DFT results

Mg6SSe5 (Cm)
functional: PET-MAD-S 1.6 (machine-learned potential)
energy of formation: -1.51 eV per atom

WSiC$_{2}$ (P6$_{3}$mc, No. 186)
functional: LAK
density of states within about 0.4 eV of the Fermi level: 0.336 states/eV per atom

AlGaPAs (R3m)
functional: DFT-LDA
calculated band gap: 1.02 eV

BSb, free-standing 2D crystal
functional: rev-vdW-DF2
calculated smallest direct gap: 0.399 eV

HfNbC$_{2}$ (P-6m2, No. 187)
functional: MACE-MPA-0 (machine-learned potential)
bulk modulus: 246 GPa

AlGaP$_{2}$O$_{8}$ (C2, No. 5), 2 + 2 superlattice
functional: DFT (r2SCAN)
mean electron mass: 0.62 electron masses

MoGeSi (Cmmm, No. 65)
functional: PET-OMat-S (machine-learned potential)
bulk modulus: 177 GPa

LiScSe$_{2}$ (P-6m2, No. 187)
functional: DFT (PBEsol)
energy of formation: -1.41 eV per atom

BN, free-standing 2D crystal, two layers, turned 180°, N over B
functional: PBE+D2
electron affinity: 1.46 eV

TiSnO$_{4}$ (P-42$_{1}$m, No. 113), 2 + 2 superlattice
functional: DFT (PBE)
remark: doubtful
calculated band gap: 1.75 eV

ScCdInC$_{2}$ (P-4m2, No. 115)
functional: hybrid DFT (HSE06)
calculated band gap: 1.02 eV

PbI2, sheet, two layers, parallel, I over Pb
functional: revPBE+D3
electron affinity: 3.73 eV

BiSbSTe$_{2}$, free-standing 2D crystal, two layers, turned 180°, Te over Te
functional: PBE+D3
remark: doubtful
electron affinity: 4.30 eV

TiAu (P-3m1, No. 164), 2 + 2 superlattice
functional: DFT-LDA
density of states within about 0.4 eV of the Fermi level: 0.871 states/eV per atom

LaScTa2O8 (lanthanum scandium tantalum oxide) (I-4, no. 82)
functional: DFT (PBEsol)
volume: 12.2 Å³ per atom

Sn2Ge2SeSTe2 (No. 99), 2/2 SL
functional: DFT (PBEsol)
volume: 26.4 Å³ per atom

In$_{2}$GaSb$_{3}$ (I-4m2, No. 119)
functional: DFT (PBE)
lattice constant a: 4.596 Å
lattice constant c: 19.49 Å
density: 5.362 g/cm³
mean distance to the nearest neighbour: 2.794 Å
mean distance from In to its 4 nearest neighbours: 2.854 Å

Pb$_{2}$Cd$_{2}$Se$_{2}$TeS (Pm, No. 6), 1 + 1 superlattice
functional: DFT-LDA
volume: 25.3 Å³ per atom

FeZnSb$_{2}$ (P-3m1, No. 164)
functional: DFT (PBEsol)
density of states within about 0.4 eV of the Fermi level: 0.804 states/eV per atom
spin polarisation near the Fermi level: -45.13 %
largest spin moment on one atom: 0.980 μB

ordered Al$_{0.5}$Ga$_{0.5}$N (P-3m1, No. 164), 2 + 2 superlattice
functional: HSE06@PBE
calculated band gap: 3.12 eV

ordered Zr$_{0.5}$Ti$_{0.5}$S$_{2}$ (P-3m1, No. 164)
functional: PBE+D3(BJ)
lattice constant a: 3.509 Å
lattice constant c: 11.23 Å
density: 3.706 g/cm³
mean distance to the nearest neighbour: 2.488 Å
mean distance from S to its 3 nearest neighbours: 2.488 Å

SnGeSi$_{4}$ (Pmma, No. 51), 2 + 2 superlattice
functional: DFT (PBEsol)
density: 3.727 g/cm³
mean distance to the nearest neighbour: 2.413 Å
lattice constant a: 3.995 Å
lattice constant b: 3.989 Å
lattice constant c: 16.98 Å
mean distance from Ge to its 4 nearest neighbours: 2.419 Å

SnS$_{2}$, free-standing 2D crystal, two layers, turned 180°, S over Sn
functional: r2SCAN+rVV10
calculated band gap: 1.73 eV

MoRu2Co (P-6m2)
functional: DFT (PBE)
volume: 13.7 Å³ per atom